Compound & Space group & Functional & Result \\
\hline
RhAsSe & Pca21 & r²SCAN+rVV10 with the gap of HSE06, with independent particles & extinction coefficient κ of the film at a wavelength of 365 nm 3.09; 365 nm refractive index (RI) of the film 3.94 \\
CsGaSCl$_{2}$ & Immm & HSE06 & calculated band gap E$_{g}$ 4.66 eV \\